Within r2SCAN, a Zn atom (bonded to 4 O; 3.99 Å from the defect) at interstitial H (charge -1; as H on metal; nearest metals Ga at 1.6 Å, Ga at 2.5 Å, Ga at 2.9 Å, Ga at 3.0 Å and Ga at 3.2 Å) in amorphous Ga-Zn-O with Ga:Zn = 2:1 (remark: not checked against measurements; a learned potential made the glass; usually not the lowest form at this charge; without the cell's charged background, about 0.2 eV higher per unit of positive charge; with the core hole its sign may differ) is found to have an initial-state Zn 1s core-level shift (CLS) from the mean Zn binding energy in the defect-free film of -0.53 eV and an initial-state Zn 1s core-level binding energy shift relative to the same atom in the defect-free structure of 0.06 eV.
Within r2SCAN, a Zn atom (bonded to 4 O; 2.91 Å from the defect) at an O vacancy (charge +2; the missing O was bonded to 1 In and 3 Zn; nearest metals Zn at 2.1 Å, Zn at 2.3 Å, In at 2.6 Å, Zn at 2.9 Å and Zn at 2.9 Å) in amorphous In-Zn-O with In:Zn = 1:2 (remark: not checked against measurements; a learned potential made the glass; without the cell's charged background, about 0.2 eV higher per unit of positive charge; with the core hole its sign may differ) is found to have an initial-state Zn 1s core-level shift (CLS) from the mean Zn binding energy in the defect-free film of 0.31 eV and an initial-state Zn 1s core-level binding energy shift relative to the same atom in the defect-free structure of 0.20 eV.
A Zn atom (bonded to 4 O; 2.69 Å from the defect) at interstitial H (charge -1; as a hydroxyl; nearest metals Zn at 2.4 Å, In at 2.5 Å, Zn at 2.7 Å, In at 2.9 Å and In at 3.0 Å) in amorphous InGaZnO_x (In/Ga/Zn molar ratio 2/1/2) was studied in r2SCAN (remark: not checked against measurements; a learned potential made the glass; it may ionize in a larger cell; metals trap two of the electrons, and in HSE06 such forms are almost never as stable as charge +1; without the cell's charged background, about 0.2 eV higher per unit of positive charge; with the core hole its sign may differ), where its initial-state Zn 1s core-level shift (CLS) from the mean Zn binding energy in the defect-free film equals 0.42 eV and its initial-state Zn 1s core-level binding energy shift relative to the same atom in the defect-free structure equals 0.18 eV.
Within r2SCAN, a Zn atom (bonded to 5 O; to 4 O without the defect; 2.33 Å from the defect) at an O vacancy holding one H (charge +1; as H on metal; the missing O was bonded to 1 In, 1 Ga and 1 Zn; nearest metals Ga at 1.8 Å, In at 2.1 Å, Zn at 2.3 Å, Ga at 3.1 Å and In at 3.7 Å) in amorphous InGaZnO_x (In/Ga/Zn molar ratio 3/2/1) (remark: not checked against measurements; a learned potential made the glass; without the cell's charged background, about 0.2 eV higher per unit of positive charge; with the core hole its sign may differ) is found to have an initial-state Zn 1s core-level shift (CLS) from the mean Zn binding energy in the defect-free film of 0.49 eV and an initial-state Zn 1s core-level binding energy shift relative to the same atom in the defect-free structure of 0.19 eV.
A Zn atom (bonded to 4 O; 3.66 Å from the defect) at an O vacancy holding two H (charge 0; as two H on metals; the missing O was bonded to 4 In; nearest metals In at 1.7 Å, In at 2.4 Å, In at 2.4 Å, In at 2.8 Å and Zn at 3.7 Å) in amorphous In-Zn-O with In:Zn = 2:1 was studied in r2SCAN (remark: not checked against measurements; a learned potential made the glass; includes a lasting rearrangement of the glass; with the core hole its sign may differ), where its initial-state Zn 1s core-level shift (CLS) from the mean Zn binding energy in the defect-free film equals 0.21 eV and its initial-state Zn 1s core-level binding energy shift relative to the same atom in the defect-free structure equals 0.31 eV.
Within r2SCAN, a Zn atom (bonded to 4 O; 2.85 Å from the defect) at an O vacancy with one H 2.2 Å away (charge -1; as H on metal; the missing O was bonded to 2 Ga and 1 Zn; the metals nearest to the vacant site are Ga at 1.6 Å, Zn at 1.7 Å, Ga at 2.7 Å, Zn at 3.1 Å and Zn at 3.2 Å) in amorphous InGaZnO_x (In/Ga/Zn molar ratio 1/1/2) (remark: not checked against measurements; a learned potential made the glass; metals trap two of the electrons, and in HSE06 such forms are almost never as stable as charge +1; includes a lasting rearrangement of the glass; without the cell's charged background, about 0.2 eV higher per unit of positive charge; with the core hole its sign may differ) is found to have an initial-state Zn 1s core-level shift (CLS) from the mean Zn binding energy in the defect-free film of -0.02 eV and an initial-state Zn 1s core-level binding energy shift relative to the same atom in the defect-free structure of 0.14 eV.
A Zn atom (bonded to 4 O; 3.63 Å from the defect) at an O vacancy holding one H (charge -1; as H on metal; the missing O was bonded to 1 In and 3 Zn; nearest metals In at 1.7 Å, Zn at 1.9 Å, Zn at 2.0 Å, Zn at 2.2 Å and Zn at 3.1 Å) in amorphous In-Zn-O with In:Zn = 1:3 was studied in r2SCAN (remark: not checked against measurements; a learned potential made the glass; it may ionize in a larger cell; metals trap two of the electrons, and in HSE06 such forms are almost never as stable as charge +1; without the cell's charged background, about 0.2 eV higher per unit of positive charge; with the core hole its sign may differ), where its initial-state Zn 1s core-level shift (CLS) from the mean Zn binding energy in the defect-free film equals -0.17 eV and its initial-state Zn 1s core-level binding energy shift relative to the same atom in the defect-free structure equals -0.06 eV.
Within r2SCAN, a Zn atom (bonded to 4 O; 2.52 Å from the defect) at an O vacancy holding one H (charge -1; as H on metal; the missing O was bonded to 2 Ga and 1 Zn; nearest metals Ga at 1.7 Å, Zn at 1.9 Å, Ga at 2.5 Å, Zn at 3.2 Å and Ga at 3.3 Å) in amorphous InGaZnO_x (In/Ga/Zn molar ratio 1/3/6) (remark: not checked against measurements; a learned potential made the glass; it may ionize in a larger cell; metals trap two of the electrons, and in HSE06 such forms are almost never as stable as charge +1; without the cell's charged background, about 0.2 eV higher per unit of positive charge; with the core hole its sign may differ) is found to have an initial-state Zn 1s core-level shift (CLS) from the mean Zn binding energy in the defect-free film of -0.19 eV and an initial-state Zn 1s core-level binding energy shift relative to the same atom in the defect-free structure of 0.03 eV.
Within r2SCAN, a Zn atom (bonded to 4 O; 3.05 Å from the defect) at an O vacancy holding one H (charge -1; as H on metal; the missing O was bonded to 1 In, 1 Ga and 1 Zn; nearest metals Zn at 1.5 Å, Ga at 1.8 Å, In at 2.0 Å, Ga at 2.7 Å and Zn at 3.5 Å) in amorphous In-Ga-Zn oxide (In:Ga:Zn = 2:1:1) (remark: not checked against measurements; a learned potential made the glass; the structure isn't a minimum in HSE06; it may ionize in a larger cell; metals trap two of the electrons, and in HSE06 such forms are almost never as stable as charge +1; without the cell's charged background, about 0.2 eV higher per unit of positive charge; with the core hole its sign may differ) is found to have an initial-state Zn 1s core-level shift (CLS) from the mean Zn binding energy in the defect-free film of 0.04 eV and an initial-state Zn 1s core-level binding energy shift relative to the same atom in the defect-free structure of -0.03 eV.
A Zn atom (bonded to 6 O; 3.70 Å from the defect) at an O vacancy holding one H (charge -1; as H on metal; the missing O was bonded to 1 In and 3 Zn; nearest metals Zn at 2.2 Å, Zn at 2.2 Å, Zn at 2.2 Å, In at 2.3 Å and Zn at 2.7 Å) in amorphous In-Zn-O with In:Zn = 1:1 was studied in r2SCAN (remark: not checked against measurements; a learned potential made the glass; it may ionize in a larger cell; metals trap two of the electrons, and in HSE06 such forms are almost never as stable as charge +1; without the cell's charged background, about 0.2 eV higher per unit of positive charge; with the core hole its sign may differ), where its initial-state Zn 1s core-level shift (CLS) from the mean Zn binding energy in the defect-free film equals -0.40 eV and its initial-state Zn 1s core-level binding energy shift relative to the same atom in the defect-free structure equals 0.09 eV.
Within r2SCAN, a Zn atom (bonded to 4 O and 1 H; to 5 O without the defect; 1.79 Å from the defect) at an O vacancy holding one H (charge +1; as H on metal; the missing O was bonded to 1 In, 1 Ga and 2 Zn; nearest metals Zn at 1.9 Å, Zn at 1.9 Å, In at 2.2 Å, Ga at 2.5 Å and Ga at 3.6 Å) in amorphous InGaZnO_x (In/Ga/Zn molar ratio 1/4/1) (remark: not checked against measurements; a learned potential made the glass; without the cell's charged background, about 0.2 eV higher per unit of positive charge; with the core hole its sign may differ) is found to have an initial-state Zn 1s core-level shift (CLS) from the mean Zn binding energy in the defect-free film of 0.78 eV and an initial-state Zn 1s core-level binding energy shift relative to the same atom in the defect-free structure of 0.49 eV.
A Zn atom (bonded to 4 O; 3.60 Å from the defect) at an O vacancy holding two H (charge +2; as one H on metal and a hydroxyl; the missing O was bonded to 1 In, 1 Ga and 2 Zn; nearest metals Ga at 1.9 Å, Zn at 2.0 Å, In at 2.6 Å, Ga at 3.3 Å and Zn at 3.5 Å) in amorphous InGaZnO_x (In/Ga/Zn molar ratio 1/1/4) was studied in r2SCAN (remark: not checked against measurements; a learned potential made the glass; the structure isn't a minimum in HSE06; without the cell's charged background, about 0.2 eV higher per unit of positive charge; with the core hole its sign may differ), where its initial-state Zn 1s core-level shift (CLS) from the mean Zn binding energy in the defect-free film equals 0.72 eV and its initial-state Zn 1s core-level binding energy shift relative to the same atom in the defect-free structure equals 0.17 eV.
A Zn atom (bonded to 3 O; to 4 O without the defect; 1.66 Å from the defect) at an O vacancy (charge 0; the missing O was bonded to 1 In, 1 Ga and 2 Zn; nearest metals Ga at 1.4 Å, Zn at 1.6 Å, Zn at 1.7 Å, In at 2.7 Å and Zn at 3.3 Å) in amorphous InGaZnO_x (In/Ga/Zn molar ratio 5/1/6) was studied in r2SCAN (remark: not checked against measurements; a learned potential made the glass; with the core hole its sign may differ), where its initial-state Zn 1s core-level shift (CLS) from the mean Zn binding energy in the defect-free film equals 0.89 eV and its initial-state Zn 1s core-level binding energy shift relative to the same atom in the defect-free structure equals 1.01 eV.
A Zn atom (bonded to 3 O; to 4 O without the defect; 3.52 Å from the defect) at an O vacancy with one H 6.0 Å away (charge -1; as H on metal; the missing O was bonded to 1 In and 2 Ga; the metals nearest to the vacant site are In at 2.0 Å, Zn at 2.3 Å, Ga at 2.5 Å, Ga at 3.0 Å and In at 3.1 Å) in amorphous In-Ga-Zn oxide (In:Ga:Zn = 2:3:1) was studied in r2SCAN (remark: not checked against measurements; a learned potential made the glass; it may ionize in a larger cell; metals trap two of the electrons, and in HSE06 such forms are almost never as stable as charge +1; without the cell's charged background, about 0.2 eV higher per unit of positive charge; with the core hole its sign may differ), where its initial-state Zn 1s core-level shift (CLS) from the mean Zn binding energy in the defect-free film equals 0.73 eV and its initial-state Zn 1s core-level binding energy shift relative to the same atom in the defect-free structure equals 0.35 eV.
A Zn atom (bonded to 4 O; 3.89 Å from the defect) at an O vacancy holding one H (charge +1; as H on metal; the missing O was bonded to 4 Zn; nearest metals Zn at 1.9 Å, Zn at 2.0 Å, Zn at 2.2 Å, Zn at 2.3 Å and Zn at 2.7 Å) in amorphous In-Zn-O with In:Zn = 1:5 was studied in r2SCAN (remark: not checked against measurements; a learned potential made the glass; without the cell's charged background, about 0.2 eV higher per unit of positive charge; with the core hole its sign may differ), where its initial-state Zn 1s core-level shift (CLS) from the mean Zn binding energy in the defect-free film equals 0.39 eV and its initial-state Zn 1s core-level binding energy shift relative to the same atom in the defect-free structure equals -0.08 eV.
Within r2SCAN, a Zn atom (bonded to 4 O; 3.77 Å from the defect) at an O vacancy (charge 0; the missing O was bonded to 3 Ga; nearest metals Ga at 1.4 Å, Ga at 1.7 Å, Ga at 2.4 Å, Zn at 3.4 Å and Zn at 3.7 Å) in amorphous Ga-Zn oxide (Ga:Zn = 1:2) (remark: not checked against measurements; a learned potential made the glass; includes a lasting rearrangement of the glass; with the core hole its sign may differ) is found to have an initial-state Zn 1s core-level shift (CLS) from the mean Zn binding energy in the defect-free film of -0.31 eV and an initial-state Zn 1s core-level binding energy shift relative to the same atom in the defect-free structure of -0.04 eV.
A Zn atom (neighbours O at 1.93, 1.95, 2.08, 2.20 and 2.39 Å; nearest metal Zn at 2.95 Å; 2.58 Å from the defect) at interstitial H (charge +1; as a hydroxyl; nearest metals Zn at 2.6 Å, Ga at 2.8 Å, In at 2.8 Å, In at 2.8 Å and Ga at 2.9 Å) in amorphous InGaZnO_x (In/Ga/Zn molar ratio 2/1/3) was studied in r2SCAN (remark: not checked against measurements; a learned potential made the glass; includes a lasting rearrangement of the glass; without the cell's charged background, about 0.2 eV higher per unit of positive charge; with the core hole its sign may differ), where its initial-state Zn 1s core-level shift (CLS) from the mean Zn binding energy in the defect-free film equals -0.18 eV and its initial-state Zn 1s core-level binding energy shift relative to the same atom in the defect-free structure equals -0.32 eV.
Within r2SCAN, a Zn atom (bonded to 4 O; to 5 O without the defect; 2.30 Å from the defect) at an O vacancy (charge +2; the missing O was bonded to 1 In, 1 Ga and 2 Zn; nearest metals Ga at 1.9 Å, Zn at 2.3 Å, Zn at 2.3 Å, In at 2.8 Å and Zn at 3.4 Å) in amorphous InGaZnO_x (In/Ga/Zn molar ratio 1/3/2) (remark: not checked against measurements; a learned potential made the glass; without the cell's charged background, about 0.2 eV higher per unit of positive charge; with the core hole its sign may differ) is found to have an initial-state Zn 1s core-level shift (CLS) from the mean Zn binding energy in the defect-free film of 0.55 eV and an initial-state Zn 1s core-level binding energy shift relative to the same atom in the defect-free structure of 0.64 eV.
A Zn atom (bonded to 3 O; to 4 O without the defect; 2.28 Å from the defect) at an O vacancy with one H 2.8 Å away (charge -1; as H on metal; the missing O was bonded to 1 Ga and 2 Zn; the metals nearest to the vacant site are Zn at 1.5 Å, Ga at 1.6 Å, Zn at 1.9 Å, Zn at 3.2 Å and Zn at 3.5 Å) in amorphous Ga-Zn oxide (Ga:Zn = 1:5) was studied in r2SCAN (remark: not checked against measurements; a learned potential made the glass; metals trap two of the electrons, and in HSE06 such forms are almost never as stable as charge +1; without the cell's charged background, about 0.2 eV higher per unit of positive charge; with the core hole its sign may differ), where its initial-state Zn 1s core-level shift (CLS) from the mean Zn binding energy in the defect-free film equals 0.68 eV and its initial-state Zn 1s core-level binding energy shift relative to the same atom in the defect-free structure equals 0.27 eV.
A Zn atom (bonded to 4 O; 3.90 Å from the defect) at interstitial H (charge +1; as a hydroxyl; nearest metals In at 2.4 Å, In at 2.4 Å, Ga at 2.4 Å, Zn at 2.6 Å and Zn at 3.2 Å) in amorphous InGaZnO_x (In/Ga/Zn molar ratio 3/1/2) was studied in r2SCAN (remark: not checked against measurements; a learned potential made the glass; without the cell's charged background, about 0.2 eV higher per unit of positive charge; with the core hole its sign may differ), where its initial-state Zn 1s core-level shift (CLS) from the mean Zn binding energy in the defect-free film equals 0.25 eV and its initial-state Zn 1s core-level binding energy shift relative to the same atom in the defect-free structure equals 0.11 eV.
A Zn atom (bonded to 5 O; 3.18 Å from the defect) at an O vacancy (charge +2; the missing O was bonded to 3 In and 1 Zn; nearest metals Zn at 1.3 Å, In at 2.3 Å, In at 2.4 Å, In at 2.9 Å and Zn at 3.2 Å) in amorphous In-Zn-O with In:Zn = 5:1 was studied in r2SCAN (remark: not checked against measurements; a learned potential made the glass; includes a lasting rearrangement of the glass; without the cell's charged background, about 0.2 eV higher per unit of positive charge; with the core hole its sign may differ), where its initial-state Zn 1s core-level shift (CLS) from the mean Zn binding energy in the defect-free film equals -0.14 eV and its initial-state Zn 1s core-level binding energy shift relative to the same atom in the defect-free structure equals 0.30 eV.
Within r2SCAN, a Zn atom (neighbours O at 1.88, 1.90, 1.94 and 2.20 Å; nearest metal Ga at 2.83 Å; 3.06 Å from the defect) at interstitial H (charge +1; as a hydroxyl; nearest metals Ga at 2.4 Å, Ga at 2.8 Å, Ga at 2.8 Å, Zn at 2.8 Å and Ga at 2.9 Å) in amorphous InGaZnO_x (In/Ga/Zn molar ratio 1/2/1) (remark: not checked against measurements; a learned potential made the glass; includes a lasting rearrangement of the glass; without the cell's charged background, about 0.2 eV higher per unit of positive charge; with the core hole its sign may differ) is found to have an initial-state Zn 1s core-level shift (CLS) from the mean Zn binding energy in the defect-free film of -0.36 eV and an initial-state Zn 1s core-level binding energy shift relative to the same atom in the defect-free structure of -0.54 eV.
A Zn atom (bonded to 5 O; 3.67 Å from the defect) at an O vacancy with one H 2.8 Å away (charge -1; as H on metal; the missing O was bonded to 2 Ga and 1 Zn; the metals nearest to the vacant site are Ga at 1.5 Å, Zn at 1.9 Å, Ga at 2.1 Å, Zn at 3.3 Å and Ga at 3.4 Å) in amorphous Ga-Zn-O with Ga:Zn = 1:1 was studied in r2SCAN (remark: not checked against measurements; a learned potential made the glass; metals trap two of the electrons; without the cell's charged background, about 0.2 eV higher per unit of positive charge; with the core hole its sign may differ), where its initial-state Zn 1s core-level shift (CLS) from the mean Zn binding energy in the defect-free film equals -0.10 eV and its initial-state Zn 1s core-level binding energy shift relative to the same atom in the defect-free structure equals -0.07 eV.
A Zn atom (bonded to 4 O; 3.60 Å from the defect) at interstitial H (charge -1; as H on metal; nearest metals Ga at 1.5 Å, Ga at 2.7 Å, Ga at 2.8 Å, Ga at 3.2 Å and Zn at 3.3 Å) in a-InGaZnO₄ at a low density of 5.53 g/cm³ was studied in r2SCAN (remark: not checked against measurements; a learned potential made the glass; usually not the lowest form at this charge; includes a lasting rearrangement of the glass; without the cell's charged background, about 0.2 eV higher per unit of positive charge; with the core hole its sign may differ), where its initial-state Zn 1s core-level shift (CLS) from the mean Zn binding energy in the defect-free film equals 0.00 eV and its initial-state Zn 1s core-level binding energy shift relative to the same atom in the defect-free structure equals -0.04 eV.